Computed values

Ba₃Ir₂NbO₉ in P6₃/mmc was studied in r2SCAN, where its O 2p electron count per atom (filled states) equals 5.0 and its centre of gravity of the occupied O 2p states with respect to the top of the valence band equals -4.34 eV.
Within r²SCAN shifted to the HSE06 gap, YAcPuO₆ in P3̄1c is found to have a long-wavelength refractive index of 2.02, a high-frequency dielectric constant of 4.07, an index of refraction n for 589 nm light of 2.08, a Δn (long-wavelength limit) of 0.145, a Δn at 589 nm of 0.172 and a photon energy hν at the 1 per micron onset of direct absorption of 2.69 eV.
Within GW (G₀W₀@r²SCAN), SrSi₂O₅ in Cmce is found to have a calculated band gap of 7.66 eV.
Pd₉ZnSb₂ in P4/mmm was studied in r2SCAN, where its volume per atom equals 15.7 Å^3/atom.
Cs₂CeI₂Br₄ in I4/mmm was studied in r²SCAN+rVV10, where its energy separation between the two highest valence bands equals 0.00 eV.
Within r2SCAN, Pd2PtSn8 in P-1 is found to have a heat of formation of -0.19 eV atom⁻¹.
Within r²SCAN+rVV10, lithium hydrogen sulfate (LiHSO₄) in P2₁/c is found to have a Pugh's ratio B/G of 2.03, a speed of longitudinal sound waves of 4.25 km s⁻¹, a transverse acoustic velocity of 2.31 km s⁻¹, a Debye velocity of 2.58 km s⁻¹, a θD of 347 K and a theoretical minimum κL of 1.0 W m⁻¹ K⁻¹.
Within HSE06, RbLiZrS₃ in Cmcm is found to have a calculated band gap of 2.20 eV.